| crystal | space group | method | result |
|---|---|---|---|
| Pd3PtAu2Zn2 | I4mm | PBEsol | formation energy from the elements -0.4 eV per atom |
| ZrNb2MoN4 | P3m1 | r2SCAN | D(E) averaged from about 0.4 eV below to about 0.4 eV above E_F 0.348 states/eV per atom |